First-principles data

[SevenNet-l3i5 (machine-learned potential)] hexagonal LuYIr₆B₂C₂ (P6̄m2, #187) (remark: doubtful: the cell and its end members may not have kept one structure): ΔE_mix vs. P6/mmm LuYIr₆B₄ and P6/mmm LuYIr₆C₄ = -0.122 meV per atom
[RPBE] hexagonal LuYIr₆B₃C (P6̄m2, #187) (remark: doubtful: the cell and its end members may not have kept one structure): ΔE_mix vs. P6/mmm LuYIr₆B₄ and P6/mmm LuYIr₆C₄ = -6.361 meV per atom
[revPBE] LuYIr6BC3 (P-6m2) (remark: doubtful: it includes the strain energy of another functional's geometry): ΔE_mix vs. P6/mmm LuYIr₆B₄ and P6/mmm LuYIr₆C₄ = -3.128 meV per atom